With RPBE//r²SCAN+rVV10, we obtain for the reaction O-Cr(C5H5)* + H2O → O-Cr(OH)* + CpH (co-reactant's ligand exchange; following O-H* + CrCp2 → O-Cr(C5H5)* + CpH; the grafted Cr is bonded to one O and one OH of the surface) on α-cristobalite SiO2(101) with 4.9 single silanols per nm² (1.63 nm² cell) (remark: r2SCAN+rVV10 missed its lab check on barriers; a lower path may exist) a ΔE‡ (from the adsorbed state) of 1.29 eV, a TS energy vs. separated reactants of 0.79 eV, a barrier for the back reaction of the adsorbed products of 0.82 eV and an overall barrier height, largest energy difference between any state and a later, higher one, counting desorption of 1.29 eV.